Calculated properties

r2SCAN+rVV10//rev-vdW-DF2 gives adsorbed H2 on Ru(0001) with preadsorbed F at 11.8 atoms/nm² (1.02 nm² cell) (remark: a rough estimate, and no saddle) a molecular penetration barrier of the covering layer, gas-phase reference of 0.15 eV. rev-vdW-DF2 gives Sc(acac)3 adsorbed on Al/Sc-terminated Al3Sc(111) precovered with 2.5 CH3CH(CH2)CH3 per nm² (2.03 nm² cell, acac: acetylacetonate) (remark: a rough estimate, and no saddle) a molecular penetration barrier of the covering layer, gas-phase reference of 0.13 eV.